YRh4P2 (P42/mnm) by r2SCAN meta-GGA -> C_abs/V of a small sphere in water (400–700 nm) 17 μm²/μm³, C_abs/V of a small sphere in water (700–1350 nm) 4.0 μm²/μm³
VCo2Rh (P4/mmm) by r2SCAN meta-GGA -> C_abs/V of a small sphere in water (400–700 nm) 7.5 μm²/μm³, C_abs/V of a small sphere in water (700–1350 nm) 2.7 μm²/μm³
Zr3CoCu2 (Cmmm) by r2SCAN meta-GGA -> C_abs/V of a small sphere in water (400–700 nm) 17 μm²/μm³, C_abs/V of a small sphere in water (700–1350 nm) 6.3 μm²/μm³
Sr2Pt2Au (Immm) by r2SCAN meta-GGA -> C_abs/V of a small sphere in water (400–700 nm) 18 μm²/μm³, C_abs/V of a small sphere in water (700–1350 nm) 8.1 μm²/μm³
Ni6Ge2H (Fm-3m) by r2SCAN meta-GGA -> C_abs/V of a small sphere in water (400–700 nm) 20 μm²/μm³, C_abs/V of a small sphere in water (700–1350 nm) 2.4 μm²/μm³
Pd3Cu3Al2 (Pmmm) by r2SCAN meta-GGA -> C_abs/V of a small sphere in water (400–700 nm) 21 μm²/μm³, C_abs/V of a small sphere in water (700–1350 nm) 4.5 μm²/μm³
SrGa2Si2 (P-3m1) by r2SCAN meta-GGA -> C_abs/V of a small sphere in water (400–700 nm) 8.2 μm²/μm³, C_abs/V of a small sphere in water (700–1350 nm) 2.6 μm²/μm³
Cu2CdGeTe2Se2 (Fmm2) by r2SCAN+rVV10 -> C_abs/V of a small sphere in water (400–700 nm) 8.1 μm²/μm³, C_abs/V of a small sphere in water (700–1350 nm) 4.1 μm²/μm³
Ca3Au4Sn2 (C2/m) by r2SCAN meta-GGA -> C_abs/V of a small sphere in water (400–700 nm) 23 μm²/μm³, C_abs/V of a small sphere in water (700–1350 nm) 6.6 μm²/μm³
L21 Au2ZrIn by r2SCAN meta-GGA -> C_abs/V of a small sphere in water (400–700 nm) 15 μm²/μm³, C_abs/V of a small sphere in water (700–1350 nm) 4.3 μm²/μm³
Nb2IrZn (Pmmm) by r2SCAN meta-GGA -> C_abs/V of a small sphere in water (400–700 nm) 12 μm²/μm³, C_abs/V of a small sphere in water (700–1350 nm) 5.1 μm²/μm³
La2C (R-3m) by r2SCAN+rVV10 -> C_abs/V of a small sphere in water (400–700 nm) 17 μm²/μm³, C_abs/V of a small sphere in water (700–1350 nm) 8.8 μm²/μm³
W4SiB (P4/mcc) by r2SCAN meta-GGA -> C_abs/V of a small sphere in water (400–700 nm) 12 μm²/μm³, C_abs/V of a small sphere in water (700–1350 nm) 5.5 μm²/μm³
LaPd2Zn (R-3m) by r2SCAN meta-GGA -> C_abs/V of a small sphere in water (400–700 nm) 20 μm²/μm³, C_abs/V of a small sphere in water (700–1350 nm) 5.3 μm²/μm³
La3PSe2 (C2/c) by r2SCAN+rVV10 -> C_abs/V of a small sphere in water (400–700 nm) 11 μm²/μm³, C_abs/V of a small sphere in water (700–1350 nm) 29 μm²/μm³
LaY2As3 (P-3m1) by r2SCAN+rVV10 -> C_abs/V of a small sphere in water (400–700 nm) 11 μm²/μm³, C_abs/V of a small sphere in water (700–1350 nm) 4.3 μm²/μm³